First-principles data

compound & space group & theory & remark & result \\
\hline
stibnite Sb2S3 & Pnma & r2SCAN+SOC & - & intrinsic carrier conc. (T = 600 K) 1.4e+14 per cm³ \\
SmIr3B2 & P6/mmm & HSE06 & - & intrinsic carrier conc. (T = 300 K) 2.1e+21 per cm³; intrinsic carrier conc. (T = 600 K) 2.1e+21 per cm³; intrinsic carrier conc. (T = 900 K) 2.3e+21 per cm³ \\
CuInZrS3 & Cmcm & r2SCAN+SOC & The undoped crystal's own electrons and holes change the coefficient by 10 μV/K or more up to 10¹⁸ per cm³ at 600 K and up to 10¹⁹ at 900 K, and the second set's often at heavier doping and lower temperature too. Those values hang on the gap, and on giving electrons and holes the same relaxation time. r2SCAN usually makes a gap too narrow. HSE06 gives these bands a gap of 1.14 eV & intrinsic carrier conc. (T = 300 K) 3.9e+13 per cm³ \\
Ge$_3$As$_2$P & C2/m & r2SCAN+SOC & The undoped crystal's own electrons and holes change the coefficient by 10 μV/K or more up to 10¹⁸ per cm³ at 600 K and up to 10¹⁹ at 900 K, and the second set's often at heavier doping and lower temperature too. Those values hang on the gap, and on giving electrons and holes the same relaxation time. r2SCAN usually makes a gap too narrow. HSE06 gives these bands a gap of 0.98 eV & intrinsic carrier conc. (T = 300 K) 4.2e+13 per cm³ \\
Ca$_4$N$_2$S & Cmcm & HSE06+SOC & - & intrinsic carrier conc. (T = 900 K) 7.9e+14 per cm³ \\
Pr2Ti2O5S2 & I4/mmm & HSE06 & - & intrinsic carrier conc. (T = 900 K) 5.6e+14 per cm³ \\
ordered CaTe$_{0.8}$Se$_{0.2}$ & Immm & HSE06+SOC & - & intrinsic carrier conc. (T = 900 K) 1.7e+14 per cm³ \\
CdBaSbF & P4/nmm & HSE06+SOC & - & intrinsic carrier conc. (T = 300 K) 3.4e+13 per cm³ \\
In$_3$CuP$_2$Te$_2$ & P$\bar{4}$m2 & HSE06+SOC & - & intrinsic carrier conc. (T = 300 K) 4.2e+12 per cm³ \\
ordered Ga$_{0.2}$Al$_{0.8}$Sb & Imm2 & HSE06+SOC & - & intrinsic carrier conc. (T = 600 K) 6.7e+13 per cm³ \\
tetragonal platinous oxide & - & HSE06+SOC & - & intrinsic carrier conc. (T = 600 K) 9.2e+15 per cm³; intrinsic carrier conc. (T = 900 K) 4.5e+17 per cm³ \\
Ba8In8O19 & Cm & r2SCAN+SOC & The holes are so heavy that they may hop rather than move in bands, which the calculation assumes & intrinsic carrier conc. (T = 900 K) 2e+15 per cm³ \\
Ga$_2$BiS$_4$ & P4/nnc & r2SCAN+SOC & - & intrinsic carrier conc. (T = 900 K) 2.5e+15 per cm³ \\
Ca$_2$Sb$_2$S$_5$ & P2$_1$/c & HSE06+SOC & - & intrinsic carrier conc. (T = 900 K) 3.6e+14 per cm³ \\
Ba4Si2Te5Se3 & P1 & HSE06+SOC & - & intrinsic carrier conc. (T = 900 K) 3.7e+14 per cm³ \\
Cs$_2$GeSe$_4$ & C2/m & r2SCAN+SOC & - & intrinsic carrier conc. (T = 900 K) 1.1e+15 per cm³ \\
half-Heusler SnPtTi & - & HSE06+SOC & - & intrinsic carrier conc. (T = 600 K) 2e+15 per cm³; intrinsic carrier conc. (T = 900 K) 2.2e+17 per cm³ \\
IGZO & R3m & r2SCAN+SOC & - & intrinsic carrier conc. (T = 900 K) 1.6e+15 per cm³ \\